Calculated properties

When the band of the antisymmetric deformation of CH3 bonded to C (mixed with the bend of CH bonded to two C and Ru; 3 modes per cell) at the reacting site before the step O-H* + O-Ru(EtCp)* → (O)2Ru* + EtCpH (earlier: Ru(EtCp)(dmpd) binds at O-H and loses dmpd as Hdmpd; dmpd = 2,4-dimethylpentadienyl) on amorphous SiO2 with 4.1 OH/nm² (1.5 nm² surface cell) is calculated with DFT-PBEsol (remark: not checked against measurements; one small patch, and a learned potential made the glass; rough, from few k-points), the IR band intensity per simulation cell (sum over both field directions parallel to the surface) is 35 km/mol.